## trigonal Ge$_{3}$S$_{4}$Sn (P3m1)
rVV10 results
E$_{form}$: -0.40 eV per atom

## tetragonal NiRhTi$_{2}$ (P4/mmm)
r2SCAN results
elastic modulus C$_{13}$: 165.7 GPa
elastic modulus C$_{33}$: 242.2 GPa
elastic modulus C$_{44}$: 50.80 GPa
ν$_{H}$: 0.383
isotropic aggregate V$_{P}$: 5.783 km/s
transverse sound velocity v$_{t}$ of the polycrystalline aggregate: 2.522 km/s

## rhombohedral CMgTi$_{2}$ (R3m)
WC results
density of electronic states g(E) within roughly 0.2 eV on either side of the Fermi level: 0.708 states/eV per atom
average electron speed at the Fermi level: 2.672 10⁵ m/s

## monoclinic Co$_{4}$GaInY$_{4}$ (C2/m)
MACE-MPA-0 (machine-learned potential) results
E$_{form}$: -0.36 eV per atom

## tetragonal Al$_{2}$InSb$_{3}$ (I$\bar{4}$m2)
PBEsol results
cell volume per atom: 30.8 Å³ per atom

## cubic antiperovskite OSnSr$_{3}$, uniaxial [001] strain of -1.6%
PBEsol+D3 results
wavenumber of the lowest-lying optical phonon at the Brillouin zone centre (negative if imaginary): 86.08 cm-1

## wurtzite boron phosphide
RPA@r2SCAN results
E$_{form}$: -0.50 eV per atom
measured: BP (phase not stated): formation enthalpy = -27.6 kcal/mol (298 K, crystalline, fluorine bomb calorimetry)

## hexagonal AsNiV (P$\bar{6}$2m)
r2SCAN results
density ρ: 7.999 g cm⁻³
mean nearest-neighbour distance: 2.355 Å
unit-cell parameter a: 5.990 Å
c-axis lattice parameter: 3.698 Å
mean distance between the vanadium site and the 15 closest atoms: 2.811 Å

## monoclinic Al$_{4}$As$_{4}$Ga$_{4}$P$_{3}$Sb (Pm)
GFN1-xTB (tight binding) results
isotropic shear modulus μ (Hill approximation): 30.70 GPa
Young's modulus E in the Hill approximation: 79.58 GPa
maximum zone-centre phonon frequency ω$_{max}$ of the modelled cell: 409.0 cm-1
E$_{mix}$ (ref. Ga$_{8}$P$_{3}$As$_{4}$Sb and Al$_{8}$P$_{3}$As$_{4}$Sb, both Pm): -35.76 meV per atom
ν$_{H}$: 0.296
H$_{V}$ (empirical estimate): 4.636 GPa

## monoclinic Ag$_{2}$Ba$_{2}$S$_{2}$Se (C2/m)
r2SCAN results
wavenumber of the lowest-lying optical phonon at the Brillouin zone centre (negative if imaginary): 53.09 cm-1

## hexagonal LiBC (lithium borocarbide) (P$\bar{6}$m2)
PBEsol results
E$_{form}$: -0.38 eV per atom

## tetragonal AgLa$_{5}$ (P4/mmm), (110) in-plane biaxial strain of +2%
HSE12s results
wavenumber of the lowest-lying optical phonon at the Brillouin zone centre (negative if imaginary): 39.43 cm-1

## orthorhombic CdSe$_{3}$Te$_{2}$Zn$_{4}$ (Imm2)
PET-OMat-S (machine-learned potential) results
E$_{form}$: -0.58 eV per atom

## EuOH (R-3m), -3% biaxial strain in the (0001) plane
PBEsol results
net magnetization: 2.00 μ_B/atom

## Ga7AlN5As3 (P3m1)
r2SCAN results
density of electronic states g(E) within roughly 0.4 eV on either side of the Fermi level: 0.074 states/eV per atom
isotropic shear modulus μ (Hill approximation): 60.29 GPa
Young's modulus E in the Hill approximation: 155.2 GPa
elastic modulus C$_{11}$: 195.6 GPa
elastic modulus C$_{12}$: 93.25 GPa
elastic modulus C$_{13}$: 63.60 GPa

## RbTlHfF6 (P312)
LDA results
E$_{form}$: -3.29 eV per atom